Computed values

HfZrO4 (space group Pc), F on O's site next to Si on Hf's site, polar orthorhombic phase, Hf and Zr in alternate (001) planes, charge +1, on the O site with 2 Hf at 2.04 to 2.13 Å and 1 Zr at 2.17 Å, atom: Hf with 1 F at 2.07 Å and 6 O at 2.10 to 2.22 Å, 2.1 Å from the defect
functional: HSE06 ΔSCF on r²SCAN geometries
remark: such values missed their lab check, which had only other elements; the frozen core may make Hf's shifts 10 to 20% too large
Hf 4f BE shift vs. pristine crystal: 0.39 eV

gas-phase dissociation aniline⁺ → C6H6N⁺ (SMILES [NH]c1ccccc1) + H
functional: ωB97M-V//ωB97X-D3(BJ)
remark: not checked against measurements
dissociation energy at 0 K: 4.27 eV

reaction CpH* → (Cp)* + H* on Ni/Si-terminated NiSi(010) (axes b < a < c)
functional: rev-vdW-DF2
r(C···H) of the scissile bond in the transition structure: 1.70 Å
TS imaginary mode frequency with a frozen slab (absolute value): 689 cm⁻¹
net charge on the adsorbate at the saddle point (Bader partitioning): -1.51 e
E_ZPE(TS) − E_ZPE(IS): -0.18 eV

isolated slab of 6 cation layers cleaved from bulk rutile TiO₂ (P42/mnm) along the (100) plane, εxx = εyy = -2%, clean slab
functional: r²SCAN+rVV10
remark: not checked against measurements; these methods wrongly put other TiO2 phases below rutile
energy relative to the bulk rutile (P42/mnm) phase without strain: 348.4 meV per cation
energy of the equally strained crystal that it was cut from relative to the bulk rutile (P42/mnm) phase without strain: 25.2 meV per cation

low-density a-InGaZnO₄ model with ρ = 5.53 g·cm⁻³, O atom (bonded to 1 In, 1 Ga and 2 Zn at 1.90 to 2.12 Å), no defects, quench #7
functional: r²SCAN with semicore states
remark: such values missed their lab check; a learned potential made the glass
¹⁷O quadrupolar coupling constant C_Q: -1.65 MHz

vertical stack of GaSe-type monolayer AlS (top) and polar monolayer α-In₂Se₃ (bottom), 2×2 on √3×√3 cells, rotated by 30°, the polar layer strained to fit, as the polar layer's dipole switches from away from GaSe-type AlS to toward it
functional: HSE06-D3(BJ) on r²SCAN+rVV10 geometries
remark: not checked against measurements
ΔE/A: 0.57 meV/Å^2
Δ[φ(vacuum above) − φ(vacuum below)]: 2.672 V

LaPd2Si2 (space group I4/mmm)
functional: TASK
remark: not checked against measurements
ballistic conductance per unit area across the (001) plane: 0.732 ×10¹⁵ S/m²
ballistic conductance per unit area across the (100) plane: 0.526 ×10¹⁵ S/m²
ballistic conductance per unit area across the (110) plane: 0.512 ×10¹⁵ S/m²
ballistic conductance per unit area across the (101) plane: 0.581 ×10¹⁵ S/m²
ballistic conductance per unit area across the (111) plane: 0.540 ×10¹⁵ S/m²
ballistic conductance per area, mean over all planes: 0.612 ×10¹⁵ S/m²

the reaction Si2H6* → 2 SiH3* on Si-terminated ZrSi2(021) (axes c < a < b)
functional: optB88-vdW//rev-vdW-DF2
remark: the same calculation in rev-vdW-DF2 missed its lab check; DFT didn't follow the whole path
ETS relative to the gas-phase reactant: -0.42 eV